According to r²SCAN, interfacial F interstitial in the abrupt model of SiO2 on Si(001) (1.69×10¹⁴ cm⁻²) (remark: another sort of site lies lower; an idealized interface; this method failed its lab check) has a segregation energy (from the interior of Si) of -1.51 eV.
According to r2SCAN+rVV10, CuGaSe2(103) (I-42d)/BaMg2P2(10-11) (P-3m1) has a work of separation of 0.70 J/m², a shortest distance across of 2.23 Å and an interface dipole of 0.81 eV.
At the r2SCAN+rVV10 with HSE06 band edges level, a film of GeSb2Te4(0001) (R-3m) on ScCl3(0001) (R-3) shows a valence offset (film less substrate) of 4.33 eV.
According to r2SCAN+rVV10, Ra(110) (Im-3m)/NaI(110) (Fm-3m) has a shortest distance across of 3.69 Å and an interface dipole of 0.03 eV.
At the r2SCAN+rVV10 level, Sb2S3(100) (Pnma)/Si3Ge(112) (P-4m2) [diamond structure (110)] shows a work of separation of 1.13 J/m², a shortest distance across of 2.15 Å and an interface dipole of -0.48 eV.
At the r2SCAN+rVV10 level, P63/mmc MoTe2(0001) on Amm2 La4O4Se3(110) shows a work of separation of 0.46 J/m², a shortest distance across of 3.10 Å and an interface dipole of 0.42 eV.
According to r²SCAN, interfacial antimony impurity on germanium lattice sites, NiGe(001) on Ge(001) (1.03×10¹⁴ cm⁻²) (remark: the Fermi level reaches a band edge; an idealized interface; this method failed its lab check) has an electron barrier of 0.37 eV and a hole barrier of -0.02 eV.
At the r2SCAN+rVV10 level, monolayer GeS stacked on monolayer BiOI shows a binding energy of 14.29 meV/Å², a spacing of 3.491 Å and an interface dipole of 0.089 eV.